DFT results

We ran HISS on the (10-11) surface of Ti2Au2C (space group R-3m) (7.9 Å slab) and found that its calculated energy gap is 0.00 eV.